Calculated properties

- bis(1-dimethylamino-2-propoxo)copper adsorbed on hydroxylated α-Al2O3(0001), with 15.3 bridging OH per nm², not dissociated, surface concentration 0.73E14 cm-2: ωB97M-V//r2SCAN+rVV10 (remark: not checked against measurements) adsorption energy (negative if bound) -1.63 eV
- thermal AB-cycle ALD of Al3Ta (A = TaCl5, B = AlH(CH3)2) on Al-terminated Al3Ta(110), doses: 10 Pa for 2 s then 100 Pa for 10 s, with 5 s purges: a mean-field microkinetic model on rev-vdW-DF2 (worse than guessing on published processes) (remark: this model missed its lab check; saturation is unsure, as dense layers rebuild the surface; no growth of Al3Ta, with solid TaC favoured; that may be false, as this functional puts deposition too far uphill; not yet steady) net GPC (Al, 100 °C) -0.031 atoms/nm², net GPC (Ta, 100 °C) 0.060 atoms/nm²
- Pt on W's site in free-standing monolayer 2H-WSe2: HSE06 (remark: such sites, shapes and spins missed their lab check) total spin magnetization for charge state +1 1 μ_B, d_NN(Pt–Se), q = +1 2.42 Å, Bader (QTAIM) charge of the Pt atom, q = +1 -0.12 e, d_NN(Pt–Se), q = 0 2.43 Å, Bader (QTAIM) charge of the Pt atom, q = 0 -0.09 e, total spin magnetization for charge state -1 1 μ_B
- aminated (001) surface of monoclinic HfO2 with 3.8 bridging NH2 and 3.8 bridging OH groups per nm², O atom (bonded to H and C; donating an H bond to O) of intact adsorbed acetic acid, at a coverage of 0.95/nm²: r2SCAN ΔSCF on r2SCAN+rVV10 geometries (remark: its lab check passed, but had no case like this; the surface is metastable, as it has a lower form; at best metastable, as a reacted form is lower; a bond of the surface opens) oxygen 1s ionisation energy referred to the adsorbate-free surface's vacuum level after calibration against a single measured line 537.31 eV, oxygen 1s core-electron binding energy shift (ΔCEBE) from the same level in the substrate 2.60 eV, initial-state contribution to the substrate-referenced oxygen 1s binding-energy shift 0.91 eV, O 1s XPS shift due to final-state effects, measured from the substrate's own peak 1.69 eV
- bare Ag(111), ordered monolayer of the thiol C6H5F9S (R-SH → RS* + ½ H2, R = 1H,1H,2H,2H-perfluorohexyl), 2.32 molecules per nm², 1 per cell: rev-vdW-DF2 (remark: without the metal adatoms that real thiolates bind) gauche defect count of the molecular tails 0 per cell, mean number of surface anchoring bonds 2 per molecule, average distance from the adsorbate's S to the surface Ag atoms it is bonded to 2.53 Å
- amorphous InGaZnO4 capped with amorphous SiO2, Si atom (bonded to 4 O at 1.60 to 1.67 Å; 4.3 Å from the defect's centre; 1.1 Å into the amorphous SiO2 from the interface) at an O vacancy with added N (charge +3; spin moment 2 μB; 0.2 Å into the amorphous InGaZnO4 from the interface) in a stack: HSE06 (remark: one small model of the interface; includes a wider rearrangement of the stack; atoms move off their sites) IAO partial charge on Si in the ground state 1.78 e
- AlMe3 adsorbed on fluorinated wurtzite ZnO(0001), with 5.6 bridging F per nm², coverage 0.92 per nm², reacted: split into AlC2H6 (on F and Zn) and CH3 (on Zn), 1 Al-C bond opened: ωB97M-V//r2SCAN+rVV10 (remark: not checked against measurements; the slab has an unscreened polarization field; counts from the monomer, though the vapour can be largely dimers; other products may be lower) reactive adsorption energy E_ads vs. gas-phase adsorbate (more negative = stronger binding) -2.97 eV
- amorphous Ta2O5 with 4.7 OH per 100 Å² of surface, reaction Hf(NMe2)4 → HfC8H24N4(H2)* (in which the surface's O-H bond parts, with what it took from the surface in brackets; Hf(NMe2)4 = tetrakis(dimethylamido)hafnium) at a full inhibitor layer of trimethoxy(propyl)silane (bound by Si(nPr)(OMe)3 + H* → SiC5H13O2* + CH4O; 1.6 per nm²), less one molecule per cell,, A = 1.27 nm², P = 10 Pa: transition-state theory on ωB97M-V//r2SCAN+rVV10 (remark: not checked against measurements; one patch of a glass that a learned potential made; the product can fall back, so it assumes a further step that takes 1 s; the slab has a lower form; with estimated vibrations) log₁₀ of the net reaction rate per surface site (s⁻¹) at 150 °C, side reactions ignored 1.9, log₁₀ of the net reaction rate per surface site (s⁻¹) at 250 °C, side reactions ignored -2.3, log₁₀ of the net reaction rate per surface site (s⁻¹) at 350 °C, side reactions ignored -5.1
- gaseous Fe(OAc)3: ωB97M-V//PBE0-D3(BJ) spin multiplicity 2S+1 of the electronic ground state 6
- orthorhombic YNiC2 [Amm2, no. 38], r2SCAN-relaxed structure, a < b < c: LAK + Boltzmann transport with a constant mean free path (remark: not checked against measurements; the lattice has imaginary phonons at 295 K in one or more functionals) transverse orbital magnetoresistance ratio averaged over three axes for field times mean free path of 100 T nm 0.51 %, transverse orbital magnetoresistance ratio averaged over three axes for field times mean free path of 1000 T nm 23 %, orbital magnetoresistance with field parallel to current (average of three axes, B times mean free path = 100 T nm) 0.19 %, orbital magnetoresistance with field parallel to current (average of three axes, B times mean free path = 1000 T nm) 11 %
- tetragonal (P42/nmc) HfO2 with Tm on 12.5% of the cation sites and compensating vacancies on 3.12% of the O sites, stress-free, one quasi-random Hf28Tm4O62 cell: r2SCAN+rVV10 (remark: the tetragonal cell is distorted, and is tetragonal only on average; the atoms moved further after the cell was relaxed, which leaves some stress; nearer to cubic than to tetragonal) volume per cation site 33.26 Å^3
- am-InGaZnO4, O atom (bonded to 2 In, 1 Ga and 1 Zn at 1.96 to 2.18 Å), quenched sample no. 7, free of defects: r2SCAN (remark: such values missed their lab check; a learned potential made the glass) oxygen-17 quadrupolar coupling C_Q -2.30 MHz, quadrupolar asymmetry parameter η_Q 0.79
- dried amorphous SiO2 substrate with exposed, strained silicon sites and 1.4 × 10¹⁴ free OH groups per cm², O atom (in CH3O; bonded to C, and to Si of the surface; accepting an H bond from O) of reacted Hf(OMe)4 (split into C3H9HfO3 (on O and Si) and CH3O (on Si)), at a coverage of 0.69/nm²: HSE06 ΔSCF on r2SCAN+rVV10 geometries (remark: its lab check passed, but had no case like this; one small patch, and a learned potential made the glass; the surface is metastable, as it has a lower form; other products may be lower) oxygen 1s ionisation energy referred to the adsorbate-free surface's vacuum level after calibration against a single measured line 537.99 eV, oxygen 1s core-electron binding energy shift (ΔCEBE) from the same level in the substrate -0.17 eV
- Si28B24N54C8H10 model of amorphous SiBCN with 8 at.% hydrogen, reaction Si-N + NH3 → Si-NH2 + H-N of one molecule with one Si-N bond, cleavage of one 1.71 Å bond selected for a low-lying TS, attacked Si coordinated to 2 N and 1 C, departing N to 3 Si at 112° and 114° relative to the cleaved bond: transition-state theory on r2SCAN+rVV10 (remark: not checked against measurements; the glass is a bond-switching model; the attacked bond doesn't fully break; no tunnelling or back reaction) common logarithm of the preexponential factor A in s⁻¹ (T = 25 °C, zero-point contribution included) 15.2, common logarithm of the preexponential factor A in s⁻¹ (T = 400 °C, zero-point contribution included) 14.2, common logarithm of the preexponential factor A in s⁻¹ (T = 900 °C, zero-point contribution included) 13.9
- CoSi2, B step edge (close-packed, triangular microfacet) on the (111) face, fluorite structure, unreconstructed, terrace ending in a whole Si-Co-Si layer, one layer high, from the vicinal (553) surface with terraces 14.1 Å wide, third lowest-energy edge termination in PBEsol at midway chemical potentials, whose least coordinated atom is Co with 4 neighbours, with 1 fewer Si atom per period than the crystal and its terraces would have, mean over the Si atoms with 6 neighbours within 2.76 Å: PBEsol outward displacement from the bulk position normal to the vicinal surface -0.08 Å, mean signed deviation of bond lengths from their bulk values -1.3 %
- Nb2AlC MAX phase [P63/mmc, no. 194]: r2SCAN (remark: not checked against measurements) electron-phonon coupling constant λ 0.350, a-axis transport EPC constant 0.370, transport EPC constant λ_tr (c axis) 0.343, ω_log 26.6 meV